Task: estimate the PW6B95-D3(BJ)//ωB97X-D3(BJ) result for the entrance-channel complex of the gas-phase AlH(CH₃)₂ + O → Al(CH₃)₂ + OH abstraction (spin multiplicity 3) (remark: not checked against measurements).
Answer: enthalpy at 298 K relative to the separated reactants -164.3 kJ/mol

Q: What does PW6B95-D3(BJ)//ωB97X-D3(BJ) give for the reactant complex of the gas-phase ligand exchange Cu(acac)2 + AlCl3 → Cu(acac)Cl + Al(acac)Cl2 (doublet; acac: acetylacetonate) (remark: not checked against measurements)?
A: The enthalpy at 298 K relative to the separated reactants is -164.2 kJ/mol.

Q: What does PW6B95-D3(BJ)//ωB97X-D3(BJ) give for an intermediate of the gas-phase ligand exchange TiCl4 + Al(N(CH3)2)3 → Ti(N(CH3)2)Cl3 + Al(N(CH3)2)2Cl (singlet, with both the old and the new bonds) (remark: not checked against measurements)?
A: The enthalpy at 298 K relative to the separated reactants is -128.7 kJ/mol.

Task: estimate the PW6B95-D3(BJ)//ωB97X-D3(BJ) result for a ligand-exchange intermediate for MoF₆(g) + Al(CH₃)₂Cl(g) → MoClF₅(g) + Al(CH₃)₂F(g) (on the singlet surface, new bonds made with the old ones still present) (remark: not checked against measurements).
Answer: enthalpy at 298 K relative to the separated reactants -42.4 kJ/mol

Q: What does PW6B95-D3(BJ)//ωB97X-D3(BJ) give for the reactant complex (RC) for the ligand-exchange reaction MoF₆ + Al(CH₃)₃ → Mo(CH₃)F₅ + Al(CH₃)₂F in the gas phase (spin-zero state) (remark: not checked against measurements)?
A: The enthalpy at 298 K relative to the separated reactants is -22.6 kJ/mol.

Task: estimate the PBE0-D3(BJ)//ωB97X-D3(BJ) result for the reactant complex of the gas-phase reaction MoH2Cp2 + Si(OH)(NH2)3 → MoH(OSi(NH2)3)Cp2 + H2 (singlet; second reactant: a molecular model of a silanol on nitride; surface modeled: silicon nitride) (remark: not checked against measurements).
Answer: enthalpy at 298 K relative to the separated reactants -38.4 kJ/mol

Task: estimate the ωB97M-V//ωB97X-D3(BJ) result for the reactant complex of the gas-phase reaction CoCp(CO) + Si(OH)(CH3)(OSiH3)2 → CoH(OSi(CH3)(OSiH3)2)Cp(CO) (triplet; second reactant: a molecular model of a silanol beside a methyl; surface modeled: a low-k organosilicate) (remark: not checked against measurements).
Answer: enthalpy at 298 K relative to the separated reactants -44.3 kJ/mol

Task: estimate the ωB97M-V//ωB97X-D3(BJ) result for the reactant complex of the gas-phase oxidative addition Ir(C2H4)(acac) + H2O → IrH(C2H4)(acac)(OH) (singlet; acac: acetylacetonate) (remark: not checked against measurements).
Answer: enthalpy at 298 K relative to the separated reactants -112.1 kJ/mol

Q: What does PBE0-D3(BJ)//ωB97X-D3(BJ) give for the post-reactive complex for Zn(CH₃)₂ + AlCl₃ → Zn(CH₃)Cl + Al(CH₃)Cl₂ (ligand exchange, gas phase) (spin-zero state) (remark: not checked against measurements)?
A: The enthalpy at 298 K relative to the separated reactants is -131.4 kJ/mol.

Task: estimate the PBE0-D3(BJ)//ωB97X-D3(BJ) result for the product complex of the gas-phase ligand exchange Ti(CH3)Cl3 + BH3 → TiHCl3 + BH2CH3 (singlet) (remark: not checked against measurements).
Answer: enthalpy at 298 K relative to the separated reactants -182.4 kJ/mol

Task: estimate the PW6B95-D3(BJ)//ωB97X-D3(BJ) result for the reactant complex of the gas-phase reaction Hf(N(CH3)2)3Cp + HOSiH2OSiH2OH → Hf(OSiH2OSiH2OH)(N(CH3)2)2Cp + HN(CH3)2 (singlet; second reactant: a molecular model of a pair of neighbouring silanols; surface modeled: silica) (remark: not checked against measurements).
Answer: enthalpy at 298 K relative to the separated reactants -55.5 kJ/mol

Q: What does ωB97M-V//ωB97X-D3(BJ) give for the reactant complex of the gas-phase oxygen transfer Rh(acac)(CO) + N2O → RhO(acac)(CO) + N2 (singlet; acac: acetylacetonate) (remark: not checked against measurements)?
A: The enthalpy at 298 K relative to the separated reactants is -88.4 kJ/mol.